* CS2 in Cmce: HISS CBM effective mass 1.32 m0
* CsBe4As3 in P4/mmm, -1.5% uniaxial deformation along [001]: r²SCAN CBM effective mass 0.35 m0
* Hf3ZrS8 in R-3m: optB88-vdW CBM effective mass 0.49 m0
* In2PbS5 in P1, on the lattice of In2SnS5: AM05 CBM effective mass 0.32 m0
* Al5As3Se3 in Pmm2, at p = 0.5 GPa: SCAN+rVV10 (remark: doubtful) CBM effective mass 0.33 m0
* K2LaReN4 in I-4: TM CBM effective mass 0.89 m0
* delafossite LaCuO2 in R-3m, (10-10) plane strained biaxially by +1.6%: MGGAC CBM effective mass 0.77 m0
* PbCdSe2 in P3m1: r²SCAN CBM effective mass 0.37 m0
* ZnTe in R-3m: mTASK (remark: doubtful) CBM effective mass 0.20 m0 [observed: ZnTe (F-43m): electron mass 0.12 m_e (weighted average over directions)]
* Mg4CoSTe4 in I-4: PBEsol CBM effective mass 1.61 m0
* La2ScAlO6 in P-6m2: MS2 CBM effective mass 0.58 m0
* Mg2HgMnTe4 in P3m1: PBEsol (remark: not the ground state) CBM effective mass 0.07 m0
* BaCa3O12 in C2: optB88-vdW CBM effective mass 2.48 m0
* post-aragonite CaCO3: PBEsol (remark: doubtful) CBM effective mass 2.40 m0
* MgCdZnSe3 in P63mc: PBEsol CBM effective mass 0.10 m0
* C6H14O5 in C2, at p = 6 GPa: mBEEF (remark: doubtful) CBM effective mass 1.61 m0